1. Ho<sub>3</sub>Pt<sub>2</sub>(10-11) surface in R-3, No. 148: r2SCAN work function 3.2 eV
2. Ti2Cu12O in P-3, (0001) surface: r2SCAN work function 4.2 eV